Simulation summary

compound & case & method & remark & ¹⁷O quadrupolar coupling constant C_Q [MHz] \\
\hline
amorphous InGaZnO$_{4}$ & O atom (bonded to 1 In, 1 Ga and 1 Zn; 3.39 Å from the defect) at interstitial H (charge -1; as H on metal; nearest metals Ga at 1.6 Å, Zn at 1.8 Å, Zn at 2.9 Å, Ga at 3.1 Å and Zn at 3.5 Å) & LAK on r2SCAN geometries & such values missed their lab check; a learned potential made the glass; usually not the lowest form at this charge; includes a lasting rearrangement of the glass & 5.47 \\